DFT results

HSE06 predicts that VNb2TaO10 (Pm) has a calculated smallest direct gap of 3.266 eV.

PBE predicts that LiNaClBr (R3m) (at a pressure of 1 GPa) has a calculated smallest direct gap of 4.604 eV.

PBE predicts that SnC3O8 (Cmmm) has a calculated smallest direct gap of 0.460 eV.

r²SCANh gives Ba2TiSnO6 (Pmm2) a calculated smallest direct gap of 3.668 eV.